Computed values

1. CaCuGe2 in Cmcm: r²SCAN formation energy -0.45 eV/atom